Calculated properties

## MgZnSe2 (space group P-4m2), Sb on Mg's site, an ordered alloy, with the pure elements as reservoirs
hybrid DFT (HSE06) results
remark: not checked against measurements
formation energy at the VBM for charge state -1: 7.16 eV

## monoclinic As2Se3 (space group P21/c), Pd on As's site, on the 4e site with 3 Se neighbours at a mean 2.42 Å, in the growth that favours it most, with chemical potentials relative to the elements of -0.87 eV for Pd and -0.27 eV for As
r²SCAN+rVV10 with HSE06 band edges results
remark: not checked against measurements
formation energy at the VBM for charge state +3: 1.59 eV
formation energy at the VBM for charge state +1: 1.11 eV
formation energy at the VBM for charge state 0: 1.50 eV
formation energy at the VBM for charge state -1: 2.56 eV
formation energy at the VBM for charge state -2: 4.33 eV
formation energy at the VBM for charge state -3: 5.93 eV

## BiSbTe$_{3}$ (space group #10), Be incorporated on the Bi sublattice, chemically ordered alloy, growth conditions giving the lowest formation energy, Δμ(Be) = -0.92 eV, Δμ(Bi) = -0.67 eV with respect to elemental Be and Bi
r²SCAN+rVV10 with HSE06 band edges + a hydrogenic model with r²SCAN's band mass results
remark: an unsure finite-size correction; not checked against measurements
formation energy at the VBM for charge state 0: 0.97 eV

## ordered InAs$_{0.25}$P$_{0.75}$ (space group #215), K interstitial, alloy with ordered site occupancies, growth conditions best suited to forming the defect, μ_K − μ_K(elemental) = -0.99 eV
r²SCAN+rVV10 with HSE06 band edges results
remark: a lower state may be missing; not checked against measurements
formation energy at the VBM for charge state +1: 1.47 eV
energy of defect formation with the Fermi level at the gap centre: 2.05 eV

## ordered Hf$_{0.5}$Zr$_{0.5}$O$_{2}$ (space group #65), Ce incorporated on the Hf sublattice, at the chemical-potential limit giving the lowest formation energy, Δμ(Ce) = -8.97 eV, Δμ(Hf) = -9.21 eV (elemental references)
r²SCAN with HSE06 band edges results
remark: the host itself is unstable; the chemical potentials are unsure; not checked against measurements
formation energy at the VBM for charge state 0: 0.74 eV
formation energy at the VBM for charge state -1: 4.29 eV
formation energy at the VBM for charge state -2: 10.07 eV
energy of defect formation with the Fermi level at the gap centre: 0.74 eV

## wurtzite CdS (space group P63mc), I on S's site, in the growth that favours it most, with chemical potentials relative to the elements of -1.06 eV for I and -1.57 eV for S
r²SCAN+rVV10 with HSE06 band edges results
remark: not converged with the cell's size; not checked against measurements
formation energy at the VBM for charge state +1: -1.34 eV
energy of defect formation with the Fermi level at the gap centre: -0.23 eV

## stibnite (antimony trisulfide), Ru interstitial, optimal growth conditions for doping, Ru at -1.16 eV on a chemical-potential scale where the pure element is 0
r²SCAN+rVV10 with HSE06 band edges results
remark: a lower state may be missing; not checked against measurements
formation energy at the VBM for charge state -1: 3.79 eV
formation energy at the VBM for charge state -2: 4.75 eV
formation energy at the VBM for charge state -3: 6.70 eV
formation energy at the VBM for charge state -4: 7.70 eV
energy of defect formation with the Fermi level at the gap centre: 1.88 eV

## ordered GeSe$_{0.25}$S$_{0.75}$ (space group #2), C incorporated on the Ge sublattice, ordered-alloy host, defect on the 2i Wyckoff position with 2 S and 1 Se neighbours (mean distance 2.47 Å), growth extreme that favours the defect, μ_C − μ_C(elemental) = 0 eV, μ_Ge − μ_Ge(elemental) = 0 eV
r²SCAN+rVV10 with HSE06 band edges results
remark: not checked against measurements
formation energy at the VBM for charge state +2: 2.96 eV
formation energy at the VBM for charge state +1: 3.22 eV
formation energy at the VBM for charge state 0: 3.95 eV
formation energy at the VBM for charge state -1: 4.89 eV
formation energy at the VBM for charge state -2: 6.14 eV
energy of defect formation with the Fermi level at the gap centre: 3.95 eV

## rhombohedral LaAlO3 (space group R-3c), B on Al's site, in the growth that favours it most, with chemical potentials relative to the elements of -5.8 eV for B and -7.18 eV for Al
r²SCAN with HSE06 band edges results
remark: not checked against measurements
formation energy at the VBM for charge state +4: -0.55 eV

## wurtzite beryllium oxide (space group #186), Ar interstitial, optimal growth conditions for doping, Ar at 0 eV on a chemical-potential scale where the pure element is 0
r²SCAN with HSE06 band edges results
remark: a lower state may be missing; not checked against measurements
formation energy at the VBM for charge state +1: 9.97 eV
formation energy at the VBM for charge state 0: 12.84 eV
formation energy at the VBM for charge state -1: 21.04 eV
formation energy at the VBM for charge state -2: 29.02 eV
formation energy at the VBM for charge state -3: 38.85 eV
energy of defect formation with the Fermi level at the gap centre: 12.84 eV

## cuprite (cuprous oxide), Mn interstitial, optimal growth conditions for doping, Mn at -3.22 eV on a chemical-potential scale where the pure element is 0
r²SCAN with HSE06 band edges results
remark: a lower state may be missing; the guest may have taken a host atom's site; not checked against measurements
formation energy at the VBM for charge state +1: 3.18 eV
energy of defect formation with the Fermi level at the gap centre: 4.19 eV

## ordered Ga$_{0.5}$Al$_{0.5}$Sb (space group #115), Cu interstitial, alloy with ordered site occupancies, growth conditions best suited to forming the defect, μ_Cu − μ_Cu(elemental) = -0.11 eV
r²SCAN+rVV10 with HSE06 band edges + a hydrogenic model with r²SCAN's band mass results
remark: a lower state may be missing; not converged with the cell's size; not checked against measurements
formation energy at the VBM for charge state 0: 1.96 eV

## yttrium aluminum garnet (YAG), K incorporated on the Y sublattice, at the chemical-potential limit giving the lowest formation energy, Δμ(K) = -2.39 eV, Δμ(Y) = -8.37 eV (elemental references)
r²SCAN with HSE06 band edges + a polaron self-interaction correction results
remark: not checked against measurements
formation energy at the VBM for charge state -1: 5.63 eV

## zinc-blende GaP (space group F-43m), Nb on Ga's site, in the growth that favours it most, with chemical potentials relative to the elements of -1.22 eV for Nb and -0.06 eV for Ga
r²SCAN with HSE06 band edges results
remark: the defect may not keep this charge in a larger cell; not checked against measurements
formation energy at the VBM for charge state -2: 7.09 eV
formation energy at the VBM for charge state -3: 10.06 eV

## YAl$_{3}$N$_{4}$ (space group #8), Rh incorporated on the Y sublattice, chemically ordered alloy, growth conditions giving the lowest formation energy, Δμ(Rh) = -0.1 eV, Δμ(Y) = -2.89 eV with respect to elemental Rh and Y
r²SCAN with HSE06 band edges results
remark: the host itself is unstable; the chemical potentials are unsure; the defect may not keep this charge in a larger cell; an unsure finite-size correction; not checked against measurements
formation energy at the VBM for charge state -4: 16.39 eV

## indium nitride (InN), K incorporated on the In sublattice, at chemical potentials of -1.32 eV (K) and 0 eV (In) with respect to the elemental reference phases
r²SCAN with HSE06 band edges results
remark: an unsure finite-size correction; a lower state may be missing; not converged with the cell's size; not checked against measurements
formation energy at the VBM for charge state +4: 4.74 eV
formation energy at the VBM for charge state +3: 4.64 eV